At the HSE level, MgPa₂O₆ [P-31m, trigonal] shows a theoretical band gap of 4.92 eV.
At the r2SCANh level, Cu₁₂Cd₆Si₅As₂Te₁₁S₁₂ [P1, triclinic] shows a theoretical band gap of 0.53 eV.